compound, symmetry, method, remark, formation energy [eV/atom]
Ba2LaAcO4Cl2, Amm2, HSE, -, -3.1
LuCuO3, R-3c, HSE, doubtful: it includes the strain energy of another functional's geometry, -1.8
TaWNb2Si4P4, I4mm, SG4, -, -0.7
W3ZrS6Te2, Imm2, rev-vdW-DF2, doubtful: it includes the strain energy of another functional's geometry, -0.9